Simulation summary

Q: What does DFT-r2SCAN give for a neutral Sn-site vacancy (6-fold site) in intermetallic Co3Sn2 (R-3m) (30-atom cell)?
A: The mean outward shift of the defect site's first shell of neighbours is 0.051 Å and the largest shift of a host atom is 0.267 Å.